Formula & Case & Method & Remark & Result \\
\hline
clean (100) surface of TiN & Mo(CO)6 adsorbed on a full inhibitor layer of butanethiol (bound by BuSH → C4H9S* + ½ H2; 5.6 per nm²), less one molecule per cell,, 1.78 nm² surface unit cell, gas-phase pressure of 10 Pa & transition-state theory on r2SCAN+rVV10 & not checked against measurements; the reference layer relaxed to a lower form; with estimated vibrations & log10 of the equilibrium fractional coverage by the intact molecule, ignoring reactions (250 °C) -9.5 \\
W (110), bare & HfCl4 adsorbed on a full inhibitor layer of octylphosphonic acid (bound by OctPO3H2 → PC8H18O3* + ½ H2; 5.4 per nm²), 1.48 nm² surface unit cell, gas-phase pressure of 10 Pa & transition-state theory on optB88-vdW//r2SCAN+rVV10 & not checked against measurements; with estimated vibrations & log10 of the equilibrium fractional coverage by the intact molecule, ignoring reactions (250 °C) -7.2 \\
bare Ru(0001) & TiI4 adsorbed on a full inhibitor layer of butanethiol (bound by BuSH → C4H9S* + ½ H2; 5.7 per nm²), less one molecule per cell,, 1.57 nm² cell, gas at 10 Pa & transition-state theory on r2SCAN+rVV10 & not checked against measurements; the adsorbed precursor is ionized, so this holds only at about one per cell; with estimated vibrations & log10 of the equilibrium fractional coverage by the intact molecule, ignoring reactions (400 °C) -5.6 \\
bare Cu(111) & trihydrido(trimethylamine)aluminium adsorbed on a full inhibitor layer of aniline (bound by aniline → C6H6N* + ½ H2; 5.4 per nm²), 1.48 nm² cell, gas at 10 Pa & transition-state theory on optB88-vdW//r2SCAN+rVV10 & not checked against measurements; with estimated vibrations & log10 of the equilibrium fractional coverage by the intact molecule, ignoring reactions (250 °C) -8.9 \\
amorphous SiO2 with 4.1 OH per nm² & bis(N,N'-diisopropylacetamidinato)cobalt adsorbed on a full inhibitor layer of (dimethylamino)trimethylsilane (bound by SiMe3(NMe2) + H* → SiC3H9* + C2H7N; 2.8 per nm²), 1.45 nm² cell, gas at 10 Pa & transition-state theory on r2SCAN+rVV10 & not checked against measurements; one patch of a glass that a learned potential made; the slab has a lower form; with estimated vibrations & log10 of the equilibrium fractional coverage by the intact molecule, ignoring reactions (250 °C) -9.2 \\
a-HfO$_{2}$ slab with 6.7 surface OH per nm² & HfCl4 adsorbed on a full inhibitor layer of acetylacetone (enol) (bound by Hacac + OH* → C5H7O2* + H2O; 3.3 per nm²), 1.19 nm² surface unit cell, gas-phase pressure of 10 Pa & transition-state theory on HSE06-D3(BJ)//r2SCAN+rVV10 & not checked against measurements; one patch of a glass that a learned potential made; the adsorbed precursor has a lower state, perhaps behind a barrier; with estimated vibrations & log10 of the equilibrium fractional coverage by the intact molecule, ignoring reactions (250 °C) -7.0 \\